Experiment gives ZnS (F-43m) a zone-centre LO phonon of 352 cm⁻¹ (zincblende, 298 K). With HSEsol, we obtain for zinc-blende ZnS in F-43m a highest phonon at Γ with LO-TO splitting of 353 cm⁻¹ and a LO phonon at Γ of 353 cm⁻¹. Calculations on hcp magnesium metal in P6_3/mmc, No. 194 with r2SCAN+rVV10 (remark: the same as without the splitting, since it has no polar mode) yield a highest phonon at Γ with LO-TO splitting of 266 cm⁻¹. In the lab, NaF (Fm-3m) shows a zone-centre LO phonon of 422 cm⁻¹ (single crystal). With r2SCAN0, we obtain for rocksalt sodium fluoride in Fm-3m, No. 225 a highest phonon at Γ with LO-TO splitting of 431 cm⁻¹ and a LO phonon at Γ of 431 cm⁻¹. Experimentally, CdO (Fm-3m) has a zone-centre LO phonon of 527 cm⁻¹ (cubic). With GGA-PBE, we obtain for CdO in Fm-3m (remark: the same as without the splitting, since it is a metal in PBE) a highest phonon at Γ with LO-TO splitting of 228 cm⁻¹. As measured, NaI (Fm-3m) has a zone-centre LO phonon of 181 cm⁻¹ (infrared reflectivity oscillator fit). With RPBE, we obtain for NaCl-type sodium iodide a highest phonon at Γ with LO-TO splitting of 154 cm⁻¹ and a LO phonon at Γ of 154 cm⁻¹. Calculations on stibnite antimony(III) sulfide with revPBE+D3 yield a highest phonon at Γ with LO-TO splitting of 327 cm⁻¹. With r2SCAN+rVV10, we obtain for Na2Ti3O7 (disodium trititanate) in P2_1/m, No. 11 a highest phonon at Γ with LO-TO splitting of 963 cm⁻¹. As measured, ZnSe (F-43m) has a zone-centre LO phonon of 250 cm⁻¹ (zincblende, 298 K). With r2SCAN+D3, we obtain for zincblende zinc(II) selenide a highest phonon at Γ with LO-TO splitting of 253 cm⁻¹ and a LO phonon at Γ of 253 cm⁻¹. With DFT-LDA, we obtain for cubic cesium sodium iron chloride a highest phonon at Γ with LO-TO splitting of 302 cm⁻¹. In experiments on PbS (Fm-3m), the zone-centre LO phonon is 212 cm⁻¹ (NaCl type, 300 K). Calculations on galena (lead sulphide) in Fm-3m, No. 225 with r2SCAN+rVV10 yield a highest phonon at Γ with LO-TO splitting of 225 cm⁻¹ and a LO phonon at Γ of 225 cm⁻¹. In experiments on BeO (P63mc), the zone-centre LO phonon is 1085 cm⁻¹ (wurtzite, single crystal, A1). Calculations on wurtzite beryllia in P6_3mc, No. 186 with HSE06 hybrid DFT yield a highest phonon at Γ with LO-TO splitting of 1120 cm⁻¹. In the lab, CuI (F-43m) shows a zone-centre LO phonon of 18.7 meV (zincblende, 4 K). Calculations on γ-cuprous iodide with DFT-LDA yield a highest phonon at Γ with LO-TO splitting of 165 cm⁻¹ and a LO phonon at Γ of 165 cm⁻¹.